Computed values

## amorphous In-Zn-O with In:Zn = 1:2, Zn atom (bonded to 4 O; 2.65 Å from the defect) at interstitial H (charge -1; as a hydroxyl; nearest metals Zn at 2.2 Å, Zn at 2.4 Å, Zn at 2.5 Å, Zn at 2.5 Å and Zn at 2.6 Å)
HSE06 on r2SCAN geometries results
remark: such values missed their lab check; a learned potential made the glass; it may ionize in a larger cell; metals trap two of the electrons, and in HSE06 such forms are almost never as stable as charge +1; includes a lasting rearrangement of the glass
quadrupole coupling C_Q of ⁶⁷Zn: -15.1 MHz

## amorphous indium gallium zinc oxide with an atomic ratio of In:Ga:Zn = 1:3:6, Zn atom (bonded to 5 O; 4.00 Å from the defect) at an O vacancy holding one H (charge -1; as H on metal; the missing O was bonded to 1 In, 1 Ga and 2 Zn; nearest metals Zn at 1.5 Å, Ga at 1.7 Å, Zn at 2.0 Å, In at 2.6 Å and Ga at 3.5 Å)
r²SCAN results
remark: such values missed their lab check; a learned potential made the glass; metals trap two of the electrons, and in HSE06 such forms are almost never as stable as charge +1
quadrupole coupling C_Q of ⁶⁷Zn: 16.4 MHz
field-gradient asymmetry η: 0.29

## amorphous In-Zn-O with In:Zn = 1:5, Zn atom (bonded to 5 O; to 4 O without the defect; 2.36 Å from the defect) at interstitial H (charge -1; as a hydroxyl; nearest metals Zn at 2.4 Å, Zn at 2.4 Å, Zn at 2.6 Å, Zn at 2.8 Å and In at 2.9 Å)
LAK on r2SCAN geometries results
remark: such values missed their lab check; a learned potential made the glass; it may ionize in a larger cell; metals trap two of the electrons, and in HSE06 such forms are almost never as stable as charge +1
quadrupole coupling C_Q of ⁶⁷Zn: -9.3 MHz

## amorphous Ga-Zn-O with Ga:Zn = 2:1, Zn atom (bonded to 4 O; 3.74 Å from the defect) at interstitial H (charge -1; as H on metal; nearest metals Ga at 1.6 Å, Ga at 2.5 Å, Ga at 2.9 Å, Ga at 3.0 Å and Ga at 3.2 Å)
LAK on r2SCAN geometries results
remark: such values missed their lab check; a learned potential made the glass; usually not the lowest form at this charge
quadrupole coupling C_Q of ⁶⁷Zn: 29.0 MHz

## amorphous In-Ga-Zn oxide (In:Ga:Zn = 5:1:6), Zn atom (bonded to 4 O; 2.35 Å from the defect) at interstitial H (charge -1; as a hydroxyl; nearest metals Zn at 2.3 Å, Zn at 2.4 Å, Zn at 2.5 Å, In at 2.9 Å and Zn at 2.9 Å)
LAK on r2SCAN geometries results
remark: such values missed their lab check; a learned potential made the glass; it may ionize in a larger cell; metals trap two of the electrons, and in HSE06 such forms are almost never as stable as charge +1; includes a lasting rearrangement of the glass
quadrupole coupling C_Q of ⁶⁷Zn: 29.5 MHz

## amorphous Ga-Zn-O with Ga:Zn = 1:1, Zn atom (bonded to 4 O; to 5 O without the defect; 2.14 Å from the defect) at an O vacancy (charge 0; the missing O was bonded to 1 Ga and 2 Zn; nearest metals Ga at 1.5 Å, Zn at 1.8 Å, Zn at 2.1 Å, Ga at 2.8 Å and Ga at 3.3 Å)
LAK on r2SCAN geometries results
remark: such values missed their lab check; a learned potential made the glass
quadrupole coupling C_Q of ⁶⁷Zn: 12.1 MHz

## amorphous In-Ga-Zn oxide (In:Ga:Zn = 1:2:1), Zn atom (bonded to 5 O at 1.97 to 2.19 Å), defect-free, quenched sample 5
r2SCAN with semicore states results
remark: such values missed their lab check; a learned potential made the glass
quadrupole coupling C_Q of ⁶⁷Zn: 14.4 MHz

## amorphous indium gallium zinc oxide with an atomic ratio of In:Ga:Zn = 1:3:2, Zn atom (bonded to 3 O; 3.19 Å from the defect) at an O vacancy (charge 0; the missing O was bonded to 2 In, 1 Ga and 1 Zn; nearest metals In at 1.8 Å, Zn at 1.9 Å, In at 2.3 Å, Zn at 3.2 Å and Ga at 3.2 Å)
HSE06 on r2SCAN geometries results
remark: such values missed their lab check; a learned potential made the glass; includes a lasting rearrangement of the glass; the sign means little, as η is near 1
quadrupole coupling C_Q of ⁶⁷Zn: 49.3 MHz